Computed values

compound	space group	system	theory	e²qQ/h for ¹¹B [MHz]	atomic spin population (Voronoi partitioning) [electrons]
h-boron nitride	-	nitrogen-on-boron antisite defect (N(B)), at the measured lattice, charge +1, spin 1/2, about D3h symmetry, nucleus: B with 3 N at 1.44 to 1.46 Å, 5.0 Å from the atom with the most spin, mean of 6 alike	r2SCAN on HSE06 geometries	3.71	0.000
4H-carborundum	P6₃mc, hexagonal	carbon–boron complex (C(Si)–B(Si)), 4H polytype, charge 0, spin 1/2, on the quasi-cubic site of Si and the quasi-cubic site of Si, about C1 symmetry, nucleus: B with 3 C at 1.64 Å, part of the defect, 2.64 Å from the atom with the most spin	r2SCAN on HSE06 geometries	4.02	0.017